{"formula": "TaW2Pd", "sg": "P42/mmc", "case": "(112) surface", "xc": "r2SCAN", "remark": "on (112), O next to Ta, H to Pd and Ta", "r²SCAN barrier height ΔE‡ for dissociating adsorbed H2O [eV]": 0.27, "TS energy for H2O bond scission calculated with the r2SCAN meta-GGA [eV]": -0.84}
{"formula": "Ni3Al2(110) slab", "sg": "I4/mmm", "xc": "r2SCAN", "remark": "on (110), nearest to Al and Ni", "r²SCAN barrier height ΔE‡ for dissociating adsorbed H2O [eV]": 0.54, "TS energy for H2O bond scission calculated with the r2SCAN meta-GGA [eV]": -0.02, "E_FS(H2O dissociation, adjacent fragments, r²SCAN) [eV]": -1.18}
{"formula": "Sn6Sb4OTe", "sg": "Cm", "case": "(131) surface", "xc": "r2SCAN", "remark": "on the O side of (131), O next to Sn, H to O", "r²SCAN barrier height ΔE‡ for dissociating adsorbed H2O [eV]": 0.07, "TS energy for H2O bond scission calculated with the r2SCAN meta-GGA [eV]": -0.27, "E_FS(H2O dissociation, adjacent fragments, r²SCAN) [eV]": -0.37}
{"formula": "ScPt6Zn(112) slab", "sg": "P4/mmm", "xc": "r2SCAN", "remark": "on (112), O next to Sc, H to Pt and Sc", "r²SCAN barrier height ΔE‡ for dissociating adsorbed H2O [eV]": 0.47, "TS energy for H2O bond scission calculated with the r2SCAN meta-GGA [eV]": -0.54, "E_FS(H2O dissociation, adjacent fragments, r²SCAN) [eV]": -1.26}
{"formula": "LiCu5Pt6O12(013) slab", "sg": "P2/m", "xc": "r2SCAN", "remark": "on (013), O next to Pt, H to O and Pt", "r²SCAN barrier height ΔE‡ for dissociating adsorbed H2O [eV]": 0.23, "TS energy for H2O bond scission calculated with the r2SCAN meta-GGA [eV]": -1.15}
{"formula": "ScNiB3(010) slab", "sg": "Cmcm", "xc": "r2SCAN", "remark": "on (010), O next to Ni, H to B", "r²SCAN barrier height ΔE‡ for dissociating adsorbed H2O [eV]": 0.91, "energy barrier for dissociating gaseous H2O on the surface (r²SCAN) [eV]": 0.22, "E_FS(H2O dissociation, adjacent fragments, r²SCAN) [eV]": -0.46, "TS energy for H2O bond scission calculated with the r2SCAN meta-GGA [eV]": 0.22}
{"formula": "CrPt4Ga2", "sg": "P-1", "case": "(010) surface", "xc": "r2SCAN", "remark": "on (010), O next to Ga, H to Pt", "r²SCAN barrier height ΔE‡ for dissociating adsorbed H2O [eV]": 0.59, "energy barrier for dissociating gaseous H2O on the surface (r²SCAN) [eV]": 0.03, "E_FS(H2O dissociation, adjacent fragments, r²SCAN) [eV]": -0.65, "TS energy for H2O bond scission calculated with the r2SCAN meta-GGA [eV]": 0.03}
{"formula": "Ta6Au2C3(0001) slab", "sg": "R-3m", "xc": "r2SCAN", "remark": "on (0001), next to Au", "r²SCAN barrier height ΔE‡ for dissociating adsorbed H2O [eV]": 1.39, "energy barrier for dissociating gaseous H2O on the surface (r²SCAN) [eV]": 1.09, "E_FS(H2O dissociation, adjacent fragments, r²SCAN) [eV]": 0.52, "TS energy for H2O bond scission calculated with the r2SCAN meta-GGA [eV]": 1.09}
{"formula": "MnGa4", "sg": "Im-3m", "case": "(110) surface", "xc": "r2SCAN", "remark": "on (110), O next to Ga, H to Ga and Mn", "r²SCAN barrier height ΔE‡ for dissociating adsorbed H2O [eV]": 0.82, "energy barrier for dissociating gaseous H2O on the surface (r²SCAN) [eV]": 0.47, "TS energy for H2O bond scission calculated with the r2SCAN meta-GGA [eV]": 0.47}
{"formula": "Nb3Au(111) slab", "sg": "Pm-3n", "xc": "r2SCAN", "remark": "on (111), O next to Nb, H to Au and Nb", "r²SCAN barrier height ΔE‡ for dissociating adsorbed H2O [eV]": 0.45, "TS energy for H2O bond scission calculated with the r2SCAN meta-GGA [eV]": -0.64}
{"formula": "Ta5Zn(110) slab", "sg": "Cmmm", "xc": "r2SCAN", "remark": "on the first side of (110), next to Ta", "r²SCAN barrier height ΔE‡ for dissociating adsorbed H2O [eV]": 0.33, "E_FS(H2O dissociation, adjacent fragments, r²SCAN) [eV]": -2.84, "TS energy for H2O bond scission calculated with the r2SCAN meta-GGA [eV]": -0.85}
{"formula": "Sc6Rh8Pb3(0001) slab", "sg": "P-3m1", "xc": "r2SCAN", "remark": "on (0001), O next to Pb, H to Rh", "r²SCAN barrier height ΔE‡ for dissociating adsorbed H2O [eV]": 1.22, "energy barrier for dissociating gaseous H2O on the surface (r²SCAN) [eV]": 1.03, "TS energy for H2O bond scission calculated with the r2SCAN meta-GGA [eV]": 1.03}
{"formula": "LiMgMnIn12Ga2As16(111) slab", "sg": "Fmm2", "xc": "r2SCAN", "remark": "on the MgIn2GaAs4 side of (111), O next to Mg, H to As", "r²SCAN barrier height ΔE‡ for dissociating adsorbed H2O [eV]": 1.08, "TS energy for H2O bond scission calculated with the r2SCAN meta-GGA [eV]": -0.06, "E_FS(H2O dissociation, adjacent fragments, r²SCAN) [eV]": -0.11}
{"formula": "Nb2BC(010) slab", "sg": "Cmcm", "xc": "r2SCAN", "remark": "on the Nb side of (010), O nearest to Nb, H to B", "r²SCAN barrier height ΔE‡ for dissociating adsorbed H2O [eV]": 0.16, "TS energy for H2O bond scission calculated with the r2SCAN meta-GGA [eV]": -0.84}
{"formula": "Cu7Ga8Se16(100) slab", "sg": "P-4", "xc": "r2SCAN", "remark": "on the first side of (100), O next to Ga, H to Se", "r²SCAN barrier height ΔE‡ for dissociating adsorbed H2O [eV]": 0.77, "TS energy for H2O bond scission calculated with the r2SCAN meta-GGA [eV]": -0.12, "E_FS(H2O dissociation, adjacent fragments, r²SCAN) [eV]": -0.18}
{"formula": "Ba3SrSn2RuO10(010) slab", "sg": "Cmmm", "xc": "r2SCAN", "remark": "on (010), O next to Ba and Sr, H to Ba, O and Sr", "r²SCAN barrier height ΔE‡ for dissociating adsorbed H2O [eV]": 0.06, "TS energy for H2O bond scission calculated with the r2SCAN meta-GGA [eV]": -0.97}
{"formula": "Sc5Se6S2(100) slab", "sg": "P4332", "xc": "r2SCAN", "remark": "on (100), O next to Sc, H to S", "r²SCAN barrier height ΔE‡ for dissociating adsorbed H2O [eV]": 0.66, "TS energy for H2O bond scission calculated with the r2SCAN meta-GGA [eV]": -0.45, "E_FS(H2O dissociation, adjacent fragments, r²SCAN) [eV]": -1.11}
{"formula": "Nb6AgBi(100) slab", "sg": "Pm-3", "xc": "r2SCAN", "remark": "on the Nb side of (100), nearest to Nb", "r²SCAN barrier height ΔE‡ for dissociating adsorbed H2O [eV]": 0.21, "TS energy for H2O bond scission calculated with the r2SCAN meta-GGA [eV]": -0.63}
{"formula": "Ca2LaRu2O7(100) slab", "sg": "Cmc21", "xc": "r2SCAN", "remark": "on (100), O next to Ca, H to Ca and O", "r²SCAN barrier height ΔE‡ for dissociating adsorbed H2O [eV]": 0.04, "TS energy for H2O bond scission calculated with the r2SCAN meta-GGA [eV]": -1.05}
{"formula": "Nb2ReRuAu2(001) slab", "sg": "P4mm", "xc": "r2SCAN", "remark": "on the second side of (001), next to Au", "r²SCAN barrier height ΔE‡ for dissociating adsorbed H2O [eV]": 1.27, "energy barrier for dissociating gaseous H2O on the surface (r²SCAN) [eV]": 1.02, "E_FS(H2O dissociation, adjacent fragments, r²SCAN) [eV]": 0.61, "TS energy for H2O bond scission calculated with the r2SCAN meta-GGA [eV]": 1.02}